DFT results

formula & symmetry & functional & product of resistivity and electron mean free path along the c direction [10⁻¹⁶ Ω m²] \\
\hline
Mo2Co & No. 140 & r2SCAN & 7.828 \\